[rev-vdW-DF2] the reaction COOH* → CO2* + H* on Si-terminated hexagonal MoSi2(10-11) (remark: this method missed its lab check; the surface itself rearranges): activation energy (Ea) relative to the adsorbed reactant state = 0.93 eV
[optB88-vdW//rev-vdW-DF2] the reaction Al(CH3)I2* → AlI2* + CH3* on Al-terminated θ-CuAl2(001) (remark: the same calculation in rev-vdW-DF2 missed its lab check): activation energy (Ea) relative to the adsorbed reactant state = 0.81 eV, transition-state level on the energy profile, with the gas-phase reactant as zero = -1.23 eV